{"compound": "MoPt4Ni3 intermetallic", "space_group": "C2/m", "system": "neutral Pt-on-Ni antisite (Pt(Ni)) (next to 4 Ni and 8 Pt), cell size N_atoms = 32", "method": "vdW-DF2", "density of states within about 0.4 eV of the Fermi level [states/eV per atom]": 1.342, "net spin moment of the cell [μB]": 0.063, "largest spin moment on one atom [μB]": 0.012}
{"compound": "Pt9InSn2 intermetallic", "space_group": "P4/mmm", "system": "neutral Pt vacancy (V(Pt)) (site 3 of 4), cell size N_atoms = 24", "method": "DFT-HSE06", "density of states within about 0.4 eV of the Fermi level [states/eV per atom]": 0.424}
{"compound": "CoPt3Ni2Si6", "space_group": "P4mm", "system": "Li substituting for Ni (site 1 of 2), 1 in 8", "method": "DFT-HSE06", "density of states within about 0.4 eV of the Fermi level [states/eV per atom]": 0.155}
{"compound": "NbWS3Te", "space_group": "Pm", "method": "r2SCAN+D3(BJ)", "density of states within about 0.4 eV of the Fermi level [states/eV per atom]": 0.420}
{"compound": "Rh2Cu intermetallic", "space_group": "P-3m1", "system": "Co incorporated on the Cu sublattice (Co(Cu)), 1 in every 9 substituted", "method": "r2SCAN+rVV10", "density of states within about 0.4 eV of the Fermi level [states/eV per atom]": 1.166, "spin polarisation near the Fermi level [%]": -2.09, "largest spin moment on one atom [μB]": 2.148}
{"compound": "Bi3Te2Se2", "space_group": "C2/m", "system": "Br substituting for Se, 16.7% Br", "method": "DFT (LDA)", "density of states within about 0.4 eV of the Fermi level [states/eV per atom]": 0.408}
{"compound": "NaCl-type InTe", "system": "Zn incorporated on the In sublattice (Zn(In)), 1 in every 16 substituted", "method": "DFT (LDA)", "density of states within about 0.4 eV of the Fermi level [states/eV per atom]": 0.419}
{"compound": "Pd2In3", "space_group": "P-3m1", "method": "r2SCAN-L", "remark": "doubtful", "density of states within about 0.4 eV of the Fermi level [states/eV per atom]": 0.322}
{"compound": "ZrCo2Zn intermetallic", "space_group": "P4/mmm", "system": "Hg incorporated on the Zn sublattice (Hg(Zn)), 1 in every 8 substituted", "method": "DFT-PBEsol", "density of states within about 0.4 eV of the Fermi level [states/eV per atom]": 0.342}
{"compound": "Fe6Co4PtNi intermetallic", "space_group": "P4mm", "method": "r2SCAN+SOC", "density of states within about 0.4 eV of the Fermi level [states/eV per atom]": 0.597, "largest spin moment on one atom [μB]": 3.223, "largest orbital moment on one atom, in size [μB]": 0.066}
{"compound": "HfW3Mo4N8", "space_group": "Pm", "method": "SCAN", "density of states within about 0.4 eV of the Fermi level [states/eV per atom]": 0.351}
{"compound": "Co3Si (cobalt silicide)", "space_group": "I4/mcm", "system": "Zn incorporated on the Si sublattice (Zn(Si)), 1 in every 8 substituted", "method": "DFT-PBEsol", "density of states within about 0.4 eV of the Fermi level [states/eV per atom]": 1.284, "spin polarisation near the Fermi level [%]": -45.22, "net spin moment of the cell [μB]": 22.43, "largest spin moment on one atom [μB]": 1.191}
{"compound": "HfRh4Zn2Si (hafnium rhodium zinc silicide)", "space_group": "P4/mmm", "system": "Al incorporated on the Si sublattice (Al(Si)), 1 in every 4 substituted", "method": "DFT-HSE06", "density of states within about 0.4 eV of the Fermi level [states/eV per atom]": 0.165}
{"compound": "Mg5Sc3", "space_group": "Cmmm", "system": "Lu substituting for Sc (14-fold site), 1 in 12", "method": "TPSS", "density of states within about 0.4 eV of the Fermi level [states/eV per atom]": 0.864}
{"compound": "ScCu2Zn10 intermetallic", "space_group": "P-1", "system": "neutral Cu vacancy (V(Cu)), cell size N_atoms = 26", "method": "DFT-PBEsol", "density of states within about 0.4 eV of the Fermi level [states/eV per atom]": 0.377}
{"compound": "Na2MgIrO4", "space_group": "P2/m", "system": "N substituting for O (6-fold site), 12.5% N", "method": "MS-B86bl", "remark": "doubtful", "density of states within about 0.4 eV of the Fermi level [states/eV per atom]": 0.246, "spin polarisation near the Fermi level [%]": 62.41, "net spin moment of the cell [μB]": 1.002, "largest spin moment on one atom [μB]": 0.727}
{"compound": "Sr2Au4AgSn3 intermetallic", "space_group": "P-4m2", "system": "neutral Au-on-Sn antisite (Au(Sn)) (4-fold site), cell size N_atoms = 30", "method": "GAM", "density of states within about 0.4 eV of the Fermi level [states/eV per atom]": 0.402}
{"compound": "ScTi3P2 (scandium titanium phosphide)", "space_group": "I4mm", "method": "DFT-PBEsol", "density of states within about 0.4 eV of the Fermi level [states/eV per atom]": 0.739}
{"compound": "Nb2GaC", "space_group": "R-3m", "method": "DFT-HSE06", "density of states within about 0.4 eV of the Fermi level [states/eV per atom]": 0.380}
{"compound": "Nb2Ru intermetallic", "space_group": "P-3m1", "system": "neutral Nb vacancy (V(Nb)) (next to 3 Nb and 5 Ru), cell size N_atoms = 54", "method": "r2SCAN+SOC", "density of states within about 0.4 eV of the Fermi level [states/eV per atom]": 0.579}
{"compound": "In6AlP3As4", "space_group": "Cm", "method": "DFT-r2SCAN", "density of states within about 0.4 eV of the Fermi level [states/eV per atom]": 0.408}
{"compound": "CoNiCu3", "space_group": "Imm2", "method": "r2SCAN+rVV10", "density of states within about 0.4 eV of the Fermi level [states/eV per atom]": 0.567, "spin polarisation near the Fermi level [%]": -46.81, "largest spin moment on one atom [μB]": 1.997}
{"compound": "Ru2B3 (ruthenium boride)", "space_group": "P6_3/mmc", "system": "Cl incorporated on the B sublattice (Cl(B)) (6-fold site), 1 in every 24 substituted", "method": "r2SCAN+SOC", "density of states within about 0.4 eV of the Fermi level [states/eV per atom]": 0.338}
{"compound": "HfTa2C2 (hafnium tantalum carbide)", "space_group": "Immm", "system": "neutral interstitial C (C(i)), cell size N_atoms = 35", "method": "DFT-r2SCAN", "density of states within about 0.4 eV of the Fermi level [states/eV per atom]": 0.305}